Simulation summary

Formula & Symmetry & Theory & Orientationally averaged coefficient of linear thermal expansion α$_L$ at 300 K from fully quasiharmonic r²SCAN calculations [10⁻⁶/K] & Fraction of the positive contribution to thermal expansion canceled by modes with negative Grüneisen parameters at 300 K (r2SCAN) [%] \\
\hline
O3-NaScO2 & R-3m & r2SCAN meta-GGA & 14.4 & 0.0 \\